Mo3NbTa2C3 (space group P3m1) | HSE06 (remark: doubtful: it includes the strain energy of another functional's geometry) | formation energy per atom -0.45 eV atom⁻¹
Ba2SiGeO6 (space group P21) | LDA (remark: doubtful: it includes the strain energy of another functional's geometry) | formation energy per atom -2.89 eV atom⁻¹
AuAgBa2As2 (space group P-6m2) | vdW-DF-C09 | formation energy per atom -0.93 eV atom⁻¹
SnZn2SiO6 (space group R3) | HSE06 | formation energy per atom -1.88 eV atom⁻¹
YAgTe2 (space group R3m) | PET-OMat-S (machine-learned potential) | formation energy per atom -0.75 eV atom⁻¹
RuOsSe4 (space group P21/c) | mBEEF (remark: doubtful: it includes the strain energy of another functional's geometry) | formation energy per atom -0.24 eV atom⁻¹
Zn4STe3 (space group R3m) | r2SCAN | formation energy per atom -0.62 eV atom⁻¹
Pb2NiN2 (space group Fmmm) | PBEsol (remark: doubtful: it relaxed to a cell whose proportions differ from the given one's by over 8%) | formation energy per atom 0.60 eV atom⁻¹
TiTaSi2P2 (space group P4mm) | BEEF-vdW | formation energy per atom -0.64 eV atom⁻¹
GaLaSe2 (space group R-3m) | LDA | formation energy per atom -1.24 eV atom⁻¹
Sn3SeS5 (space group R3) | r²SCAN+D3(BJ) | formation energy per atom -0.57 eV atom⁻¹
Cd2Ge2P3As (space group C2) | r2SCAN | formation energy per atom -0.16 eV atom⁻¹